With LAK with a full core hole on r2SCAN geometries, we obtain for an O atom (neighbours Zn at 1.92 Å (which has 4 O), Zn at 1.95 Å (4 O), In at 2.09 Å (6 O); 3.96 Å from the defect) at an O vacancy (charge 0; the missing O was bonded to 2 In and 2 Zn; nearest metals In at 1.5 Å, Zn at 1.9 Å, In at 2.6 Å, Zn at 3.0 Å and Zn at 3.0 Å) in amorphous In-Zn mixed oxide with a molar In-to-Zn ratio of 1:2 (broadening of 1 eV, energy axis shifted so the ZnO peak matches experiment) (remark: not checked against measurements; a learned potential made the glass) a cross section at the 1st of 3 maxima in the O K-edge NEXAFS spectrum of 0.91 Mb, an O K-edge absorption cross section at the 2nd of 3 peaks of 0.66 Mb and an O K-edge XANES intensity at the top of peak 3 of 3 (as a cross section) of 0.46 Mb.